Computed values

Task: estimate the DFT-PBE result for a 2D form of InGaSSe (+1% uniaxial strain along the shortest lattice vector) (remark: doubtful).
Answer: E_vac − E_VBM 5.95 eV

Task: estimate the DFT (LDA) result for a 2D form of Bi2Se3 (+3% in-plane biaxial strain).
Answer: E_vac − E_VBM 6.23 eV

Task: estimate the DFT (LDA) result for a 2D form of TiS2 (with the lattice vectors of SnS2).
Answer: E_vac − E_VBM 6.45 eV

Q: What does DFT (LDA) give for a 2D form of GeSnS2Se2 (-1.2% uniaxial strain along the shortest lattice vector)?
A: The E_vac − E_VBM is 6.05 eV.

Task: estimate the DFT-PBE result for a 2D form of CaI2.
Answer: E_vac − E_VBM 6.57 eV

Task: estimate the rVV10 result for a sheet of WMoO6 (+1% biaxial strain in its plane) (remark: doubtful).
Answer: E_vac − E_VBM 8.94 eV

Task: estimate the r2SCAN+rVV10 result for a 2D form of MoSSe (remark: doubtful).
Answer: E_vac − E_VBM 6.22 eV

Task: estimate the DFT (LDA) result for a 2D form of HfZrSeS3O2 (-1% in-plane biaxial strain) (remark: doubtful).
Answer: E_vac − E_VBM 5.13 eV

Q: What does r2SCAN+D3(BJ) give for a sheet of Sb2Te3?
A: The E_vac − E_VBM is 5.08 eV.

Task: estimate the DFT-HSE06 result for a 2D form of GeSb2Se2Te2 (+2.25% uniaxial strain along the shortest lattice vector) (remark: doubtful: the step to a band edge, which was taken from another method's bands, may not hold here).
Answer: E_vac − E_VBM 5.95 eV

Task: estimate the DFT-PBEsol result for a 2D form of HfSSe.
Answer: E_vac − E_VBM 5.87 eV

Q: What does rVV10 give for a 2D form of Sn2S3Se (remark: doubtful)?
A: The E_vac − E_VBM is 6.57 eV.

Task: estimate the PBE+SOC result for a 2D form of SnO.
Answer: E_vac − E_VBM 5.47 eV

Task: estimate the DFT-PBEsol result for a 2D form of GaTe.
Answer: E_vac − E_VBM 5.35 eV

Q: What does DFT-HSE06 give for a 2D form of Bi2As2SeTe5 (with the lattice vectors of Bi2Sb2SeTe5) (remark: doubtful)?
A: The E_vac − E_VBM is 5.38 eV.

Q: What does DFT (LDA) give for a 2D form of Cu2MnBr6 (+0.75% in-plane biaxial strain)?
A: The E_vac − E_VBM is 6.00 eV.

Task: estimate the DFT-PBEsol result for a 2D form of InSbTe3 (uniaxial strain of +2% parallel to the shortest primitive vector, no Poisson relaxation) (remark: doubtful).
Answer: E_vac − E_VBM 4.90 eV

Q: What does r2SCAN+rVV10 give for a 2D form of Sn2SiGeSe8 (+4.8% in-plane biaxial strain)?
A: The E_vac − E_VBM is 6.47 eV.

Task: estimate the HSEsol result for a 2D form of Al2SeS (with the lattice vectors of Ga2SeS).
Answer: E_vac − E_VBM 6.58 eV

Task: estimate the SCAN result for a sheet of PdPtSe2S2 (+2.25% uniaxial strain along a shortest lattice vector).
Answer: E_vac − E_VBM 5.56 eV

Q: What does DFT-r2SCAN give for a 2D form of SnSe2?
A: The E_vac − E_VBM is 6.36 eV.

Q: What does r2SCAN+rVV10 give for a sheet of WSeTe (-0.5% biaxial strain in its plane) (remark: doubtful)?
A: The E_vac − E_VBM is 5.49 eV.

Task: estimate the DFT-PBEsol result for a 2D form of GeBi2SeTe3 (remark: doubtful).
Answer: E_vac − E_VBM 4.57 eV

Q: What does optB88-vdW give for a 2D form of AlS (with the lattice vectors of GaS)?
A: The E_vac − E_VBM is 6.22 eV.